Calculated properties

With r²SCAN+rVV10 with HSE06 band edges, we obtain for cubic AlAs(110) deposited on tetragonal InGaP2(112) [zincblende (110)] (remark: not checked against measurements) a VBO (AlAs − InGaP2) of -0.20 eV and a CBO (AlAs − InGaP2) of 0.00 eV.
Calculations on tetragonal ZnGeAs2(100) deposited on tetragonal MgSiAs2(100), coincidence cell 3 with r²SCAN+rVV10 (remark: not checked against measurements) yield a VBO (ZnGeAs2 − MgSiAs2) of 0.67 eV and a CBO (ZnGeAs2 − MgSiAs2) of -0.18 eV.